DFT-PBEsol gives AlBAs2 [No. 160] (uniaxial strain ∥ [1-100]: +1.2%) a computed band gap of 0.5 eV. HSEsol gives CdHgSe2 [No. 115] (in the CdHgS2 lattice) a computed band gap of 0.8 eV.